Calculated properties

Within r2SCAN, orthorhombic GaAlAs₂(100) (space group #44) (3.7 Å film) is found to have a surface formation energy of 0.2 J/m².